First-principles data

DFT-HSE06 gives a neutral Si vacancy (site 1 of 6) in GeSi11 (C2) (36-atom cell) (remark: doubtful: the moment doesn't fit the electron count, so bands are partly filled on this k-mesh) a calculated ε(lowest unoccupied) − ε(highest occupied) of 0.000 eV, a net spin magnetization integrated over the cell of 1 Bohr magnetons and a largest atomic spin magnetic moment of 0.112 Bohr magnetons. DFT-PBEsol predicts that the (101) As$_2$Co$_2$Sr surface (I4/mmm) (7.4 Å film) has a magnetization M of 0.00 μ_B/atom. DFT-PBEsol gives the (100) titanium monosilicide surface (Cmmm) (14.5 Å film) an avg. NN distance r$_{NN}$ of 2.612 Å, a film thickness t from the outermost nuclear positions of 12.72 Å and a min. internuclear distance of 2.587 Å. DFT-r2SCAN gives the (100) MgNi$_2$P surface (Pnma) (6.4 Å film) a work function Φ of 3.50 eV. DFT (LDA) gives a 2D slab of I$_6$MnTi (R3) (1 layer) a magnetization M of 0.62 μ_B/atom. DFT-PBEsol gives the (11$\bar{2}$0) Ge$_3$Si$_2$Sn surface (P3m1) (8.1 Å film, hydrogen-capped) an ionization potential (IP) of 4.51 eV. DFT-HSE06 gives the (11$\bar{2}$0) Al$_3$N$_4$Y surface (P3m1) (4.9 Å film) an ionization potential (IP) of 4.95 eV. DFT-PBE predicts that the (100) NiSi$_2$Zr surface (Pmn2$_1$) (5.8 Å film) has a work function Φ of 4.14 eV. r2SCAN+rVV10 gives PtSnTe$_4$ (P2/m) a density of electronic states g(E) within roughly 0.4 eV on either side of the Fermi level of 0.362 states/eV per atom. r2SCAN+D3(BJ) gives a 2D slab of lead tetrafluoride (I4/mmm) (1 layer) an E$_{vac}$ − E$_{CBM}$ of 7.57 eV. DFT-r2SCAN gives Sn$_{\mathrm{Se}}^{0}$ (site 3 of 3) in Ca$_3$Se$_4$Sn (Pmmm) (32-atom cell) a mean radial shift ⟨Δr⟩ of the defect's first neighbours (negative if inward) of 0.085 Å and a maximum host-atom displacement Δr$_{max}$ of 0.137 Å. PET-MAD-S 1.6 (machine-learned potential) predicts that ordered In$_{0.5}$Ga$_{0.5}$As$_{0.5}$Sb$_{0.5}$ (R3m) has a mean atomic volume of 28.6 Å³/atom.